| Formula | Space group | Case | Theory | Remark | Result |
|---|---|---|---|---|---|
| Cu2TeBr | I-42d | - | r²SCAN | - | bulk modulus K 49 GPa |
| ZnHfN$_{2}$ | P3m1, trigonal | - | Boltzmann equation in r2SCAN | - | coherence fraction κ$_{C}$/(κ$_{P}$ + κ$_{C}$) at room temperature from r2SCAN BTE calculations 2.48 %; highest-to-lowest directional ratio of lattice thermal conductivity κ$_{l}$ at room temperature obtained by solving the BTE with r2SCAN force constants 1.35; lattice thermal conductivity along the least conductive direction at room temperature (BTE, r2SCAN) 6.99 W/(m·K); average frequency-normalised phonon linewidth at room temperature (Boltzmann transport, r2SCAN) 3.32 %; directionally averaged lattice thermal conductivity κ$_{L}$ at room temperature from the r2SCAN phonon BTE 8.64 W/(m·K) |
| 6H-Ba$_{3}$FeRu$_{2}$O$_{9}$ | - | - | r²SCAN | - | largest site-resolved magnetic moment 3.77 μ_B; μ_0M_s 0.00 T; absolute value of the spin polarization at E$_{F}$ 0.00 %; FM stabilisation energy against the most favourable competing order -15 meV per magnetic atom |
| ZnIn$_{2}$Te$_{4}$ | P2/m, monoclinic | - | r2SCAN+rVV10 | - | bulk modulus K 31 GPa |
| Ti$_{2}$ON$_{2}$ | P1, triclinic | - | HSE06 | - | computed band gap 2.1 eV |
| Sn$_{2}$Te$_{2}$Se | R$\bar{3}$m, rhombohedral | (0001) slab | r2SCAN+rVV10 | - | specific surface energy 0.2 J m⁻² |
| PbDy2S4 | Pnma, orthorhombic | - | HSE06 | without LO-TO splitting | ω$_{max}$(Γ) 336 1/cm |
| CaFe$_{2}$As$_{2}$ | I4/mmm, tetragonal | - | r²SCAN | - | V/N 19 Å^3/atom |
| Mn5Fe5Ga2 | C2/m | - | r2SCAN+DMFT at 600 K with a fixed double counting, paramagnetic, with an assumed rate for phonons | - | dc resistivity ρ at T = 600 K (DMFT) 123 micro-ohm cm; S (DMFT, 600 K) -2 μV/K |
| CaBi$_{2}$Ta$_{2}$O$_{9}$ | I4/mmm, tetragonal | - | HSE06 | - | ΔH$_{f}$ -2.4 eV per atom |
| CdTi$_{2}$O$_{5}$ | Cmcm, orthorhombic | - | HSE06 | - | electronic dielectric constant 3.48; lowest optical phonon frequency at Γ 77 1/cm; highest optical phonon frequency for q → 0 including the nonanalytic term 1075 1/cm |
| ilmenite MgSnO$_{3}$ | - | gap: HSE06, wavelength: 589, thickness: 500 | r²SCAN | - | computed Kane energy at the minimum direct band gap 7.73 eV |
| Co3Ir5 | C2/c | - | r²SCAN | - | magnetization M 0.9 μB per atom |
| Be$_{2}$GeSiP$_{4}$ | I$\bar{4}$, tetragonal | - | r2SCAN+rVV10 | - | modulus of elasticity in shear 74 GPa; elastic modulus 176 GPa |
| Ag$_{6}$RhF$_{12}$ | R$\bar{3}$, rhombohedral | - | r²SCAN | - | V/N 15 Å^3/atom |
| HfZrO | Pmn2$_{1}$, orthorhombic | - | isotropic Eliashberg theory in r2SCAN | - | isotropic Eliashberg T$_{c}$ 0.0 K |
| B2 GdRh | - | (211) slab | r²SCAN | - | work function φ 3.1 eV |
| cubic CsFeO$_{2}$ | - | - | harmonic phonons in HSE06 (with PBEsol+U's Born charges) | - | highest Γ-point phonon frequency without LO-TO splitting (HSE06) 853 1/cm; HSE06 most negative phonon frequency (0 if no imaginary modes) -116 1/cm; lowest ω$_{opt}$(Γ) from HSE06 (< 0 if imaginary) -116 1/cm; phonon ω$_{min}$ over cell-doubling q (HSE06, < 0 if imaginary) -116 1/cm; upper limit of the phonon spectrum calculated with HSE06 855 1/cm |
| Sr$_{4}$TiN$_{4}$ | P$\bar{1}$, triclinic | (10$\bar{1}$) slab | r2SCAN+rVV10 | - | specific surface energy 0.9 J m⁻² |
| Sc$_{2}$AgTl | Fm$\bar{3}$m, cubic | - | r2SCAN+rVV10 | - | bulk modulus K 86 GPa |
| MgPdZn2 | I4/mmm | - | G0W0 from r2SCAN | - | G0W0 quasiparticle lifetime of electrons 2 eV above the Fermi level 16.1 fs; electron inelastic mean free path λ at 2 eV in the G0W0 approximation 18.2 nm; electron inelastic mean free path λ at 5 eV in the G0W0 approximation 3.8 nm; quasihole lifetime at 2 eV from one-shot GW 12.2 fs; inelastic scattering length of holes at 2 eV in the G0W0 approximation 6.9 nm |
| GeSb$_{3}$Te$_{6}$ | R3, rhombohedral | (02$\bar{2}$1) slab | r2SCAN+rVV10 | - | specific surface energy 0.3 J m⁻² |
| SrPtGe | P2$_{1}$3, cubic | - | r2SCAN+rVV10, harmonic | - | lowest cell-doubling phonon frequency (r2SCAN, negative if imaginary) 39 1/cm; max. phonon frequency at q = 0 (r2SCAN, without NAC) 257 1/cm; lowest zone-center optical phonon frequency from r2SCAN (imaginary modes shown as negative) 46 1/cm; mean phonon wavenumber at the r²SCAN level 130 1/cm; zero-point energy E$_{ZP}$ from r2SCAN phonons 24.2 meV per atom; first phonon bandgap edge ratio f$_{upper}$/f$_{lower}$ from vdW-corrected r2SCAN (1 when no gap exists) 1.63 |
| CuInSiS$_{4}$ | I$\bar{4}$, tetragonal | temperature: 300 | HSE06 | - | largest principal value of the lattice thermal conductivity tensor at room temperature (HSE06, phonon BTE) 9.08 W/(m·K); average isotopically pure lattice thermal conductivity at room temperature (BTE, HSE06) 7.46 W/(m·K); HSE06-BTE ratio of four-phonon to total scattering for heat-conducting modes at room temperature 17.9 %; phonon mean-free-path at a normalised accumulated thermal conductivity of 0.5 at room temperature (Peierls–Boltzmann equation, HSE06) 158.9 nm; κ$_{lat}$ (a axis, 300 K, HSE06 BTE) 6.59 W/(m·K); lattice thermal conductivity κ$_{b}$ at room temperature from HSE06 BTE calculations 6.59 W/(m·K) |